Relaxed structures from a DFT study of an adlayer of OH on Al/Cu-terminated η2-CuAl(001) (axes b < c < a)

They can include metastable forms and reference structures, such as a clean host or a free molecule. Learned potentials proposed many of the starting structures, and made any amorphous part.

A slab (Al60Cu55H5O5), relaxed in rev-vdW-DF2 with the first 80 atoms held:
125
Lattice="11.861 0 0 -5.7262 10.3872 0 0 0 27.5" pbc="T T F"
Al 3.222 1.439 6
Cu 5.719 1.651 6.026
Al -0.295 3.516 6
Cu 2.202 3.728 6.026
Al 8.048 5.594 6
Cu -1.315 5.806 6.026
Al 4.531 7.671 6
Cu 7.028 7.883 6.026
Al 1.013 9.749 6
Cu 3.511 9.961 6.026
Al 8.217 1.863 6.053
Al 4.699 3.94 6.053
Al 1.182 6.018 6.053
Al -2.335 8.095 6.053
Al 6.008 10.173 6.053
Cu 1.074 1.818 7.314
Cu 9.417 3.895 7.314
Cu 5.9 5.973 7.314
Cu 2.382 8.05 7.314
Cu -1.135 10.128 7.314
Cu 10.333 1.429 7.399
Cu 6.815 3.507 7.399
Cu 3.298 5.584 7.399
Cu -0.219 7.662 7.399
Cu -3.737 9.739 7.399
Al 5.745 1.694 8.638
Al 2.228 3.772 8.638
Al -1.29 5.849 8.638
Al 7.054 7.926 8.638
Al 3.536 10.004 8.638
Al 2.954 0.985 8.86
Al -0.563 3.063 8.86
Al 7.78 5.14 8.86
Al 4.263 7.217 8.86
Al 0.745 9.295 8.86
Al 0.163 0.276 9.083
Al 8.507 2.353 9.083
Al 4.989 4.431 9.083
Al 1.472 6.508 9.083
Al -2.046 8.586 9.083
Cu 7.436 0.541 10.321
Cu 3.919 2.618 10.321
Cu 0.401 4.696 10.321
Cu -3.116 6.773 10.321
Cu 5.227 8.851 10.321
Cu 4.834 0.152 10.406
Cu 1.317 2.229 10.406
Cu -2.201 4.307 10.406
Cu 6.143 6.384 10.406
Cu 2.625 8.462 10.406
Al 9.552 0.107 11.668
Cu 0.189 0.319 11.694
Al 2.686 0.531 11.72
Al 6.035 2.185 11.668
Cu 8.532 2.397 11.694
Al -0.832 2.608 11.72
Al 2.517 4.262 11.668
Cu 5.015 4.474 11.694
Al 7.512 4.686 11.72
Al -1 6.34 11.668
Cu 1.497 6.551 11.694
Al 3.995 6.763 11.72
Al -4.518 8.417 11.668
Cu -2.02 8.629 11.694
Al 0.477 8.841 11.72
Cu 7.404 0.486 12.982
Cu 3.886 2.564 12.982
Cu 0.369 4.641 12.982
Cu -3.148 6.718 12.982
Cu 5.195 8.796 12.982
Cu 4.802 0.097 13.067
Cu 1.284 2.175 13.067
Cu -2.233 4.252 13.067
Cu 6.111 6.33 13.067
Cu 2.593 8.407 13.067
Al 0.214 0.362 14.305
Al 8.557 2.44 14.305
Al 5.04 4.517 14.305
Al 1.523 6.595 14.305
Al -1.995 8.672 14.305
Al 5.801 1.793 14.521
Al -1.291 5.93 14.547
Al -0.559 3.072 14.629
Al 2.282 3.762 14.554
Al 7.141 7.949 14.555
Al 3.001 1.001 14.743
Al 7.804 5.147 14.723
Al 4.269 7.214 14.684
Al 3.47 9.984 14.657
Al 0.736 9.427 14.823
Cu 10.272 1.319 15.92
Cu 0.586 5.013 15.887
Cu 5.457 9.139 15.929
Cu 3.146 5.465 15.972
Cu -0.26 7.572 15.992
Cu 6.707 3.375 16.107
Cu -3.853 9.619 16.083
Cu 4.147 3.063 16.218
Cu -2.842 7.211 16.189
Cu 7.76 0.936 16.341
Al 8.955 3.108 17.104
Cu -0.459 3.182 17.103
Al 5.328 5.323 17.053
Cu 3.866 7.545 17.148
Al 5.466 1.095 17.164
Cu 7.841 5.344 17.207
Cu 1.607 8.948 17.164
Cu 2.95 1.15 17.252
Al 0.398 0.856 17.437
Al 2 3.535 17.486
Al -1.399 5.53 17.455
Al 6.793 7.646 17.513
Al -1.718 9.146 17.453
Al 3.872 9.989 17.673
Al 1.412 6.468 17.802
O 11.092 0.091 18.738
O 2.021 4.918 18.802
O -0.277 6.293 18.765
H -0.704 7.15 19.081
O -1.716 8.546 19.149
H 5.843 9.673 19.135
O 6.833 8.32 19.156
H -4.135 8.384 19.546
H 1.444 4.753 19.573
H -1.459 9.192 19.827

A slab (Al60Cu55H5O5), relaxed in rev-vdW-DF2 with the first 80 atoms held:
125
Lattice="11.861 0 0 -5.7262 10.3872 0 0 0 27.5" pbc="T T F"
Al 3.222 1.439 6
Cu 5.719 1.651 6.026
Al -0.295 3.516 6
Cu 2.202 3.728 6.026
Al 8.048 5.594 6
Cu -1.315 5.806 6.026
Al 4.531 7.671 6
Cu 7.028 7.883 6.026
Al 1.013 9.749 6
Cu 3.511 9.961 6.026
Al 8.217 1.863 6.053
Al 4.699 3.94 6.053
Al 1.182 6.018 6.053
Al -2.335 8.095 6.053
Al 6.008 10.173 6.053
Cu 1.074 1.818 7.314
Cu 9.417 3.895 7.314
Cu 5.9 5.973 7.314
Cu 2.382 8.05 7.314
Cu -1.135 10.128 7.314
Cu 10.333 1.429 7.399
Cu 6.815 3.507 7.399
Cu 3.298 5.584 7.399
Cu -0.219 7.662 7.399
Cu -3.737 9.739 7.399
Al 5.745 1.694 8.638
Al 2.228 3.772 8.638
Al -1.29 5.849 8.638
Al 7.054 7.926 8.638
Al 3.536 10.004 8.638
Al 2.954 0.985 8.86
Al -0.563 3.063 8.86
Al 7.78 5.14 8.86
Al 4.263 7.217 8.86
Al 0.745 9.295 8.86
Al 0.163 0.276 9.083
Al 8.507 2.353 9.083
Al 4.989 4.431 9.083
Al 1.472 6.508 9.083
Al -2.046 8.586 9.083
Cu 7.436 0.541 10.321
Cu 3.919 2.618 10.321
Cu 0.401 4.696 10.321
Cu -3.116 6.773 10.321
Cu 5.227 8.851 10.321
Cu 4.834 0.152 10.406
Cu 1.317 2.229 10.406
Cu -2.201 4.307 10.406
Cu 6.143 6.384 10.406
Cu 2.625 8.462 10.406
Al 9.552 0.107 11.668
Cu 0.189 0.319 11.694
Al 2.686 0.531 11.72
Al 6.035 2.185 11.668
Cu 8.532 2.397 11.694
Al -0.832 2.608 11.72
Al 2.517 4.262 11.668
Cu 5.015 4.474 11.694
Al 7.512 4.686 11.72
Al -1 6.34 11.668
Cu 1.497 6.551 11.694
Al 3.995 6.763 11.72
Al -4.518 8.417 11.668
Cu -2.02 8.629 11.694
Al 0.477 8.841 11.72
Cu 7.404 0.486 12.982
Cu 3.886 2.564 12.982
Cu 0.369 4.641 12.982
Cu -3.148 6.718 12.982
Cu 5.195 8.796 12.982
Cu 4.802 0.097 13.067
Cu 1.284 2.175 13.067
Cu -2.233 4.252 13.067
Cu 6.111 6.33 13.067
Cu 2.593 8.407 13.067
Al 0.214 0.362 14.305
Al 8.557 2.44 14.305
Al 5.04 4.517 14.305
Al 1.523 6.595 14.305
Al -1.995 8.672 14.305
Al -1.277 5.957 14.517
Al 7.136 8.007 14.503
Al 5.731 1.766 14.562
Al -0.573 3.092 14.632
Al 2.265 3.783 14.561
Al 2.95 1.011 14.738
Al 7.797 5.168 14.739
Al 4.343 7.246 14.716
Al 3.472 9.93 14.689
Al 0.718 9.298 14.777
Cu 10.259 1.316 15.883
Cu 0.579 5.012 15.927
Cu 3.282 5.468 15.918
Cu 7.589 0.885 16.018
Cu 5.449 9.264 16.023
Cu 6.716 3.344 16.089
Cu -3.857 9.607 16.117
Cu 4.116 3.048 16.185
Cu -2.888 7.206 16.206
Cu -0.224 7.443 16.198
Al -1.497 9.369 17.033
Cu -0.489 3.148 17.106
Cu 3.905 7.718 17.145
Cu 1.613 9.019 17.148
Cu 2.939 1.17 17.248
Cu 7.784 5.247 17.231
Al -1.578 5.346 17.22
Al 6.58 7.431 17.159
Al 0.389 0.818 17.439
Al 8.857 2.835 17.389
Al 5.527 1.363 17.498
Al 1.949 3.535 17.501
Al 5.234 4.999 17.481
Al 1.773 6.513 17.577
Al 3.692 10.367 17.872
O 2.048 5.001 18.725
O 11.088 0.183 18.827
O 8.738 1.546 18.764
H 7.775 1.528 19.088
O 6.12 1.67 19.144
H 2.972 5.002 19.126
O 4.713 4.706 19.178
H 10.99 0.786 19.59
H 5.748 2.467 19.566
H 5.178 5.226 19.854

A slab (Al60Cu55H5O5), relaxed in rev-vdW-DF2 with the first 80 atoms held:
125
Lattice="11.861 0 0 -5.7262 10.3872 0 0 0 27.5" pbc="T T F"
Al 3.222 1.439 6
Cu 5.719 1.651 6.026
Al -0.295 3.516 6
Cu 2.202 3.728 6.026
Al 8.048 5.594 6
Cu -1.315 5.806 6.026
Al 4.531 7.671 6
Cu 7.028 7.883 6.026
Al 1.013 9.749 6
Cu 3.511 9.961 6.026
Al 8.217 1.863 6.053
Al 4.699 3.94 6.053
Al 1.182 6.018 6.053
Al -2.335 8.095 6.053
Al 6.008 10.173 6.053
Cu 1.074 1.818 7.314
Cu 9.417 3.895 7.314
Cu 5.9 5.973 7.314
Cu 2.382 8.05 7.314
Cu -1.135 10.128 7.314
Cu 10.333 1.429 7.399
Cu 6.815 3.507 7.399
Cu 3.298 5.584 7.399
Cu -0.219 7.662 7.399
Cu -3.737 9.739 7.399
Al 5.745 1.694 8.638
Al 2.228 3.772 8.638
Al -1.29 5.849 8.638
Al 7.054 7.926 8.638
Al 3.536 10.004 8.638
Al 2.954 0.985 8.86
Al -0.563 3.063 8.86
Al 7.78 5.14 8.86
Al 4.263 7.217 8.86
Al 0.745 9.295 8.86
Al 0.163 0.276 9.083
Al 8.507 2.353 9.083
Al 4.989 4.431 9.083
Al 1.472 6.508 9.083
Al -2.046 8.586 9.083
Cu 7.436 0.541 10.321
Cu 3.919 2.618 10.321
Cu 0.401 4.696 10.321
Cu -3.116 6.773 10.321
Cu 5.227 8.851 10.321
Cu 4.834 0.152 10.406
Cu 1.317 2.229 10.406
Cu -2.201 4.307 10.406
Cu 6.143 6.384 10.406
Cu 2.625 8.462 10.406
Al 9.552 0.107 11.668
Cu 0.189 0.319 11.694
Al 2.686 0.531 11.72
Al 6.035 2.185 11.668
Cu 8.532 2.397 11.694
Al -0.832 2.608 11.72
Al 2.517 4.262 11.668
Cu 5.015 4.474 11.694
Al 7.512 4.686 11.72
Al -1 6.34 11.668
Cu 1.497 6.551 11.694
Al 3.995 6.763 11.72
Al -4.518 8.417 11.668
Cu -2.02 8.629 11.694
Al 0.477 8.841 11.72
Cu 7.404 0.486 12.982
Cu 3.886 2.564 12.982
Cu 0.369 4.641 12.982
Cu -3.148 6.718 12.982
Cu 5.195 8.796 12.982
Cu 4.802 0.097 13.067
Cu 1.284 2.175 13.067
Cu -2.233 4.252 13.067
Cu 6.111 6.33 13.067
Cu 2.593 8.407 13.067
Al 0.214 0.362 14.305
Al 8.557 2.44 14.305
Al 5.04 4.517 14.305
Al 1.523 6.595 14.305
Al -1.995 8.672 14.305
Al -1.276 5.958 14.518
Al 7.139 8.008 14.5
Al 5.731 1.766 14.558
Al -0.575 3.093 14.632
Al 2.263 3.783 14.56
Al 2.951 1.01 14.738
Al 7.797 5.168 14.735
Al 4.34 7.243 14.715
Al 3.47 9.925 14.704
Al 0.717 9.299 14.781
Cu 10.255 1.32 15.891
Cu 0.579 5.012 15.93
Cu 3.281 5.463 15.917
Cu 7.584 0.889 16.019
Cu 5.452 9.252 16.007
Cu 6.712 3.347 16.081
Cu -3.865 9.609 16.119
Cu 4.113 3.044 16.177
Cu -2.885 7.207 16.203
Cu -0.216 7.445 16.205
Al -1.505 9.368 17.031
Cu -0.497 3.152 17.108
Al 6.581 7.412 17.145
Cu 1.646 9.018 17.148
Cu 2.936 1.168 17.248
Cu 7.786 5.244 17.224
Al -1.575 5.357 17.222
Cu 3.926 7.696 17.152
Al 0.391 0.847 17.435
Al 8.851 2.861 17.387
Al 5.518 1.364 17.493
Al 1.948 3.532 17.502
Al 5.231 4.991 17.482
Al 1.781 6.51 17.58
Al 9.386 0.041 17.896
O 2.049 4.995 18.727
O 11.089 0.153 18.793
O 8.708 1.592 18.757
H 7.746 1.572 19.087
O 6.1 1.687 19.139
H 2.969 4.992 19.134
O 4.719 4.681 19.178
H 5.653 9.705 19.206
H 5.722 2.487 19.55
H 5.191 5.187 19.86

A slab (Al60Cu55H5O5), relaxed in rev-vdW-DF2 with the first 80 atoms held:
125
Lattice="11.861 0 0 -5.7262 10.3872 0 0 0 27.5" pbc="T T F"
Al 3.222 1.439 6
Cu 5.719 1.651 6.026
Al -0.295 3.516 6
Cu 2.202 3.728 6.026
Al 8.048 5.594 6
Cu -1.315 5.806 6.026
Al 4.531 7.671 6
Cu 7.028 7.883 6.026
Al 1.013 9.749 6
Cu 3.511 9.961 6.026
Al 8.217 1.863 6.053
Al 4.699 3.94 6.053
Al 1.182 6.018 6.053
Al -2.335 8.095 6.053
Al 6.008 10.173 6.053
Cu 1.074 1.818 7.314
Cu 9.417 3.895 7.314
Cu 5.9 5.973 7.314
Cu 2.382 8.05 7.314
Cu -1.135 10.128 7.314
Cu 10.333 1.429 7.399
Cu 6.815 3.507 7.399
Cu 3.298 5.584 7.399
Cu -0.219 7.662 7.399
Cu -3.737 9.739 7.399
Al 5.745 1.694 8.638
Al 2.228 3.772 8.638
Al -1.29 5.849 8.638
Al 7.054 7.926 8.638
Al 3.536 10.004 8.638
Al 2.954 0.985 8.86
Al -0.563 3.063 8.86
Al 7.78 5.14 8.86
Al 4.263 7.217 8.86
Al 0.745 9.295 8.86
Al 0.163 0.276 9.083
Al 8.507 2.353 9.083
Al 4.989 4.431 9.083
Al 1.472 6.508 9.083
Al -2.046 8.586 9.083
Cu 7.436 0.541 10.321
Cu 3.919 2.618 10.321
Cu 0.401 4.696 10.321
Cu -3.116 6.773 10.321
Cu 5.227 8.851 10.321
Cu 4.834 0.152 10.406
Cu 1.317 2.229 10.406
Cu -2.201 4.307 10.406
Cu 6.143 6.384 10.406
Cu 2.625 8.462 10.406
Al 9.552 0.107 11.668
Cu 0.189 0.319 11.694
Al 2.686 0.531 11.72
Al 6.035 2.185 11.668
Cu 8.532 2.397 11.694
Al -0.832 2.608 11.72
Al 2.517 4.262 11.668
Cu 5.015 4.474 11.694
Al 7.512 4.686 11.72
Al -1 6.34 11.668
Cu 1.497 6.551 11.694
Al 3.995 6.763 11.72
Al -4.518 8.417 11.668
Cu -2.02 8.629 11.694
Al 0.477 8.841 11.72
Cu 7.404 0.486 12.982
Cu 3.886 2.564 12.982
Cu 0.369 4.641 12.982
Cu -3.148 6.718 12.982
Cu 5.195 8.796 12.982
Cu 4.802 0.097 13.067
Cu 1.284 2.175 13.067
Cu -2.233 4.252 13.067
Cu 6.111 6.33 13.067
Cu 2.593 8.407 13.067
Al 0.214 0.362 14.305
Al 8.557 2.44 14.305
Al 5.04 4.517 14.305
Al 1.523 6.595 14.305
Al -1.995 8.672 14.305
Al 5.768 1.808 14.514
Al -0.557 3.068 14.612
Al 2.286 3.775 14.578
Al -1.315 5.894 14.565
Al 7.126 7.952 14.573
Al 7.795 5.15 14.735
Al 3.509 9.931 14.688
Al 2.999 0.997 14.752
Al 4.309 7.244 14.755
Al 0.737 9.366 14.754
Cu 10.27 1.321 15.892
Cu 0.581 5.01 15.904
Cu 7.662 0.91 16.029
Cu 3.175 5.517 15.998
Cu -0.234 7.509 15.973
Cu 5.449 9.16 16.038
Cu 6.762 3.343 16.122
Cu -3.864 9.612 16.11
Cu -2.808 7.191 16.228
Cu 4.152 3.103 16.256
Al 5.425 5.345 16.98
Cu -0.503 3.178 17.084
Cu 3.484 7.876 17.104
Al -1.536 9.285 17.05
Al 5.54 1.224 17.233
Cu 7.932 5.247 17.243
Cu 1.268 9.178 17.234
Cu 2.987 1.158 17.257
Al 0.416 0.879 17.435
Al 8.906 2.857 17.424
Al 1.935 3.487 17.483
Al -1.403 5.469 17.492
Al 6.919 7.609 17.513
Al 1.43 6.468 17.797
Al 3.79 10.334 17.878
O 11.192 0.097 18.756
O 8.828 1.512 18.787
O 2.093 4.893 18.759
O -0.24 6.262 18.778
H 3.01 5.013 19.075
H -0.571 7.106 19.141
H 5.881 9.626 19.1
H 7.942 1.378 19.174
O 6.764 8.251 19.166
H 6.69 7.628 19.905

A slab (Al60Cu55H8O8), relaxed in rev-vdW-DF2 with the first 80 atoms held:
131
Lattice="11.861 0 0 -5.7262 10.3872 0 0 0 27.5" pbc="T T F"
Al 3.222 1.439 6
Cu 5.719 1.651 6.026
Al -0.295 3.516 6
Cu 2.202 3.728 6.026
Al 8.048 5.594 6
Cu -1.315 5.806 6.026
Al 4.531 7.671 6
Cu 7.028 7.883 6.026
Al 1.013 9.749 6
Cu 3.511 9.961 6.026
Al 8.217 1.863 6.053
Al 4.699 3.94 6.053
Al 1.182 6.018 6.053
Al -2.335 8.095 6.053
Al 6.008 10.173 6.053
Cu 1.074 1.818 7.314
Cu 9.417 3.895 7.314
Cu 5.9 5.973 7.314
Cu 2.382 8.05 7.314
Cu -1.135 10.128 7.314
Cu 10.333 1.429 7.399
Cu 6.815 3.507 7.399
Cu 3.298 5.584 7.399
Cu -0.219 7.662 7.399
Cu -3.737 9.739 7.399
Al 5.745 1.694 8.638
Al 2.228 3.772 8.638
Al -1.29 5.849 8.638
Al 7.054 7.926 8.638
Al 3.536 10.004 8.638
Al 2.954 0.985 8.86
Al -0.563 3.063 8.86
Al 7.78 5.14 8.86
Al 4.263 7.217 8.86
Al 0.745 9.295 8.86
Al 0.163 0.276 9.083
Al 8.507 2.353 9.083
Al 4.989 4.431 9.083
Al 1.472 6.508 9.083
Al -2.046 8.586 9.083
Cu 7.436 0.541 10.321
Cu 3.919 2.618 10.321
Cu 0.401 4.696 10.321
Cu -3.116 6.773 10.321
Cu 5.227 8.851 10.321
Cu 4.834 0.152 10.406
Cu 1.317 2.229 10.406
Cu -2.201 4.307 10.406
Cu 6.143 6.384 10.406
Cu 2.625 8.462 10.406
Al 9.552 0.107 11.668
Cu 0.189 0.319 11.694
Al 2.686 0.531 11.72
Al 6.035 2.185 11.668
Cu 8.532 2.397 11.694
Al -0.832 2.608 11.72
Al 2.517 4.262 11.668
Cu 5.015 4.474 11.694
Al 7.512 4.686 11.72
Al -1 6.34 11.668
Cu 1.497 6.551 11.694
Al 3.995 6.763 11.72
Al -4.518 8.417 11.668
Cu -2.02 8.629 11.694
Al 0.477 8.841 11.72
Cu 7.404 0.486 12.982
Cu 3.886 2.564 12.982
Cu 0.369 4.641 12.982
Cu -3.148 6.718 12.982
Cu 5.195 8.796 12.982
Cu 4.802 0.097 13.067
Cu 1.284 2.175 13.067
Cu -2.233 4.252 13.067
Cu 6.111 6.33 13.067
Cu 2.593 8.407 13.067
Al 0.214 0.362 14.305
Al 8.557 2.44 14.305
Al 5.04 4.517 14.305
Al 1.523 6.595 14.305
Al -1.995 8.672 14.305
Al 5.74 1.774 14.555
Al -0.565 3.06 14.599
Al 2.281 3.777 14.56
Al -1.311 5.898 14.561
Al 7.126 7.96 14.555
Al 2.956 0.997 14.711
Al 7.79 5.148 14.711
Al 4.313 7.224 14.732
Al 0.728 9.342 14.733
Al 3.487 9.921 14.686
Cu 10.26 1.306 15.877
Cu 0.576 4.993 15.875
Cu 7.603 0.882 15.997
Cu 3.213 5.481 15.971
Cu -0.268 7.538 15.971
Cu 5.446 9.163 15.996
Cu 6.736 3.345 16.085
Cu -3.841 9.592 16.085
Cu 4.139 3.042 16.177
Cu -2.853 7.17 16.177
Cu -0.508 3.158 17.064
Cu 3.663 7.743 17.123
Cu 1.507 9.016 17.119
Cu 2.977 1.119 17.203
Cu 7.885 5.225 17.203
Al 0.408 0.85 17.416
Al 8.889 2.844 17.416
Al 5.302 5.089 17.423
Al -1.624 9.178 17.422
Al 5.518 1.236 17.451
Al 1.949 3.473 17.469
Al -1.417 5.463 17.469
Al 6.759 7.506 17.452
Al 1.417 6.413 17.837
Al 3.735 10.338 17.902
O 11.166 0.061 18.723
O 8.733 1.497 18.723
O 2.118 4.871 18.713
O -0.272 6.284 18.713
H 7.769 1.458 19.043
H 3.079 4.921 19.03
H -0.691 7.151 19.03
H 5.872 9.585 19.043
O 6.116 1.565 19.1
O 4.75 4.773 19.106
O 6.763 8.19 19.099
O -1.627 8.543 19.106
H 5.767 2.374 19.518
H -4.219 8.274 19.514
H 5.175 5.31 19.795
H -1.362 9.176 19.794

A slab (Al60Cu55H8O8), relaxed in rev-vdW-DF2 with the first 80 atoms held:
131
Lattice="11.861 0 0 -5.7262 10.3872 0 0 0 27.5" pbc="T T F"
Al 3.222 1.439 6
Cu 5.719 1.651 6.026
Al -0.295 3.516 6
Cu 2.202 3.728 6.026
Al 8.048 5.594 6
Cu -1.315 5.806 6.026
Al 4.531 7.671 6
Cu 7.028 7.883 6.026
Al 1.013 9.749 6
Cu 3.511 9.961 6.026
Al 8.217 1.863 6.053
Al 4.699 3.94 6.053
Al 1.182 6.018 6.053
Al -2.335 8.095 6.053
Al 6.008 10.173 6.053
Cu 1.074 1.818 7.314
Cu 9.417 3.895 7.314
Cu 5.9 5.973 7.314
Cu 2.382 8.05 7.314
Cu -1.135 10.128 7.314
Cu 10.333 1.429 7.399
Cu 6.815 3.507 7.399
Cu 3.298 5.584 7.399
Cu -0.219 7.662 7.399
Cu -3.737 9.739 7.399
Al 5.745 1.694 8.638
Al 2.228 3.772 8.638
Al -1.29 5.849 8.638
Al 7.054 7.926 8.638
Al 3.536 10.004 8.638
Al 2.954 0.985 8.86
Al -0.563 3.063 8.86
Al 7.78 5.14 8.86
Al 4.263 7.217 8.86
Al 0.745 9.295 8.86
Al 0.163 0.276 9.083
Al 8.507 2.353 9.083
Al 4.989 4.431 9.083
Al 1.472 6.508 9.083
Al -2.046 8.586 9.083
Cu 7.436 0.541 10.321
Cu 3.919 2.618 10.321
Cu 0.401 4.696 10.321
Cu -3.116 6.773 10.321
Cu 5.227 8.851 10.321
Cu 4.834 0.152 10.406
Cu 1.317 2.229 10.406
Cu -2.201 4.307 10.406
Cu 6.143 6.384 10.406
Cu 2.625 8.462 10.406
Al 9.552 0.107 11.668
Cu 0.189 0.319 11.694
Al 2.686 0.531 11.72
Al 6.035 2.185 11.668
Cu 8.532 2.397 11.694
Al -0.832 2.608 11.72
Al 2.517 4.262 11.668
Cu 5.015 4.474 11.694
Al 7.512 4.686 11.72
Al -1 6.34 11.668
Cu 1.497 6.551 11.694
Al 3.995 6.763 11.72
Al -4.518 8.417 11.668
Cu -2.02 8.629 11.694
Al 0.477 8.841 11.72
Cu 7.404 0.486 12.982
Cu 3.886 2.564 12.982
Cu 0.369 4.641 12.982
Cu -3.148 6.718 12.982
Cu 5.195 8.796 12.982
Cu 4.802 0.097 13.067
Cu 1.284 2.175 13.067
Cu -2.233 4.252 13.067
Cu 6.111 6.33 13.067
Cu 2.593 8.407 13.067
Al 0.214 0.362 14.305
Al 8.557 2.44 14.305
Al 5.04 4.517 14.305
Al 1.523 6.595 14.305
Al -1.995 8.672 14.305
Al 2.26 3.805 14.516
Al 5.738 1.708 14.623
Al -0.56 3.065 14.614
Al -1.325 5.897 14.579
Al 7.13 7.955 14.576
Al 2.941 0.993 14.709
Al 7.781 5.146 14.738
Al 4.293 7.225 14.716
Al 3.497 9.935 14.669
Al 0.717 9.375 14.768
Cu 10.277 1.303 15.88
Cu 0.576 5.008 15.888
Cu 7.637 0.865 15.978
Cu 4.084 2.999 16.01
Cu 3.206 5.447 15.992
Cu -0.257 7.554 15.96
Cu 5.465 9.161 16.01
Cu 6.719 3.332 16.123
Cu -3.838 9.616 16.117
Cu -2.86 7.174 16.215
Cu 1.94 8.771 16.881
Cu -0.583 3.204 17.089
Cu 2.974 1.175 17.238
Cu 7.949 5.198 17.239
Cu 4.029 7.48 17.236
Al -1.645 9.242 17.32
Al 0.413 0.897 17.412
Al 8.846 2.758 17.433
Al 1.914 3.452 17.392
Al 5.332 5.133 17.361
Al -1.351 5.551 17.514
Al 6.78 7.527 17.525
Al 1.566 6.38 17.79
Al 3.85 10.242 17.87
Al 5.143 2.275 18.082
O 8.676 1.321 18.657
O -0.115 6.375 18.73
O 11.227 0.098 18.761
O 2.077 4.76 18.811
O 5.008 3.997 18.864
H 7.712 1.21 18.966
H -0.439 7.296 18.983
O -1.118 8.892 19.004
H 5.957 9.644 19.095
H 5.748 0.333 19.248
O 6.077 1.254 19.176
O 6.888 8.272 19.155
H 4.152 4.203 19.299
H 1.447 4.604 19.544
H -1.796 9.04 19.688
H 6.766 7.68 19.915

A slab (Al60Cu55H8O8), relaxed in rev-vdW-DF2 with the first 80 atoms held:
131
Lattice="11.861 0 0 -5.7262 10.3872 0 0 0 27.5" pbc="T T F"
Al 3.222 1.439 6
Cu 5.719 1.651 6.026
Al -0.295 3.516 6
Cu 2.202 3.728 6.026
Al 8.048 5.594 6
Cu -1.315 5.806 6.026
Al 4.531 7.671 6
Cu 7.028 7.883 6.026
Al 1.013 9.749 6
Cu 3.511 9.961 6.026
Al 8.217 1.863 6.053
Al 4.699 3.94 6.053
Al 1.182 6.018 6.053
Al -2.335 8.095 6.053
Al 6.008 10.173 6.053
Cu 1.074 1.818 7.314
Cu 9.417 3.895 7.314
Cu 5.9 5.973 7.314
Cu 2.382 8.05 7.314
Cu -1.135 10.128 7.314
Cu 10.333 1.429 7.399
Cu 6.815 3.507 7.399
Cu 3.298 5.584 7.399
Cu -0.219 7.662 7.399
Cu -3.737 9.739 7.399
Al 5.745 1.694 8.638
Al 2.228 3.772 8.638
Al -1.29 5.849 8.638
Al 7.054 7.926 8.638
Al 3.536 10.004 8.638
Al 2.954 0.985 8.86
Al -0.563 3.063 8.86
Al 7.78 5.14 8.86
Al 4.263 7.217 8.86
Al 0.745 9.295 8.86
Al 0.163 0.276 9.083
Al 8.507 2.353 9.083
Al 4.989 4.431 9.083
Al 1.472 6.508 9.083
Al -2.046 8.586 9.083
Cu 7.436 0.541 10.321
Cu 3.919 2.618 10.321
Cu 0.401 4.696 10.321
Cu -3.116 6.773 10.321
Cu 5.227 8.851 10.321
Cu 4.834 0.152 10.406
Cu 1.317 2.229 10.406
Cu -2.201 4.307 10.406
Cu 6.143 6.384 10.406
Cu 2.625 8.462 10.406
Al 9.552 0.107 11.668
Cu 0.189 0.319 11.694
Al 2.686 0.531 11.72
Al 6.035 2.185 11.668
Cu 8.532 2.397 11.694
Al -0.832 2.608 11.72
Al 2.517 4.262 11.668
Cu 5.015 4.474 11.694
Al 7.512 4.686 11.72
Al -1 6.34 11.668
Cu 1.497 6.551 11.694
Al 3.995 6.763 11.72
Al -4.518 8.417 11.668
Cu -2.02 8.629 11.694
Al 0.477 8.841 11.72
Cu 7.404 0.486 12.982
Cu 3.886 2.564 12.982
Cu 0.369 4.641 12.982
Cu -3.148 6.718 12.982
Cu 5.195 8.796 12.982
Cu 4.802 0.097 13.067
Cu 1.284 2.175 13.067
Cu -2.233 4.252 13.067
Cu 6.111 6.33 13.067
Cu 2.593 8.407 13.067
Al 0.214 0.362 14.305
Al 8.557 2.44 14.305
Al 5.04 4.517 14.305
Al 1.523 6.595 14.305
Al -1.995 8.672 14.305
Al 2.252 3.8 14.529
Al 5.731 1.705 14.627
Al -0.564 3.065 14.61
Al -1.325 5.89 14.586
Al 7.128 7.956 14.575
Al 2.94 0.995 14.706
Al 7.78 5.148 14.738
Al 4.295 7.232 14.717
Al 3.5 9.941 14.662
Al 0.721 9.373 14.77
Cu 10.277 1.303 15.882
Cu 0.575 5.008 15.899
Cu 7.636 0.862 15.982
Cu 4.08 3.017 16.02
Cu 3.213 5.459 15.981
Cu -0.261 7.558 15.957
Cu 5.463 9.162 16.016
Cu 6.73 3.328 16.103
Cu -3.843 9.614 16.11
Cu -2.861 7.178 16.212
Cu 1.952 8.75 16.883
Cu -0.593 3.209 17.083
Cu 2.963 1.171 17.229
Cu 7.946 5.201 17.243
Cu 4.039 7.473 17.247
Al 5.341 5.114 17.339
Al -1.639 9.267 17.315
Al 0.411 0.897 17.413
Al 8.844 2.763 17.43
Al 1.886 3.429 17.417
Al -1.364 5.55 17.52
Al 6.783 7.523 17.526
Al 1.537 6.357 17.827
Al 3.849 10.243 17.872
Al 5.101 2.212 18.064
O 8.676 1.325 18.659
O -0.149 6.397 18.711
O 11.224 0.103 18.764
O 2.081 4.751 18.762
O 5.012 3.945 18.88
H 7.716 1.216 18.97
H -0.468 7.32 18.966
O -1.126 8.904 19.003
H 5.955 9.651 19.101
O 6.072 1.278 19.207
H 2.977 4.741 19.159
O 6.896 8.283 19.151
H 5.759 0.354 19.316
H 5.611 4.071 19.641
H -1.814 9.043 19.678
H 6.833 7.702 19.925
